r²SCAN gives Sc₄Cu₃O₈ (R3̄m) an average volume per atom of 13.6 Å3/atom.
r²SCAN predicts that Zn₄Er₃Si₄ (Immm) (remark: 4f levels left out) has a calculated bandgap energy of 0.00 eV.
r2SCAN+rVV10 predicts that the (112) face of MnVP (Pnma) has a surface energy γ of 2.08 J/m^2.
r²SCAN gives parakeldyshite (ZrNa₂Si₂O₇) (P1̄) (element: Na) a binding energy of the most weakly bound Na atom of 4.75 eV, an extraction voltage of the most weakly bound Na atom of 4.75 V, a negative of the relaxation volume of the lowest-energy Na vacancy of -3.4 Å^3, a change in total magnetic moment of the cell on removing one Na atom of 1 Bohr magnetons and an initial Na extraction voltage of 4.75 V.